Computed values

r2SCAN meta-GGA gives ferrielectric InCuP2S6 a shear modulus of elasticity of 16 GPa and a Young's modulus (Y) of 40 GPa.
HSE06 hybrid DFT predicts that RbGa(SeO4)2 (P321) has a calculated VBM–CBM gap of 4.83 eV.
isotropic Eliashberg theory in r2SCAN gives NbZrC2 (R-3m, rhombohedral) (spin-orbit: if heavy) an isotropic Eliashberg Tc of 6.4 K.
DFT (PBEsol) predicts that CrTiC2 (P6_3/mmc, hexagonal) has a shear modulus of elasticity of 200 GPa and a Young's modulus (Y) of 494 GPa.
r2SCAN meta-GGA gives the (1 0 1) facet of CrVC (P2_12_12, orthorhombic) a vacuum work function of 3.54 eV.
r2SCAN meta-GGA predicts that spinel Fe2ZnO4 has a ρ of 5.36 g cm⁻³, a decomposition energy ΔEd (compound minus competing phases) of 29 meV per atom and a cohesive energy of 4.80 eV/atom. In experiments on it, the density is 5.33 g/cm³ (spinel, X-ray density).
MPB, on r2SCAN+rVV10 with the gap of HSE06 gives InAgSeS (I2_12_12_1, orthorhombic) a minimum center-to-center spacing of two waveguides at a wavelength of 1550 nm of 1466 nm.
r2SCAN meta-GGA gives Mg2CoCr3S8 (R-3m) a formation enthalpy of -1.11 eV/atom.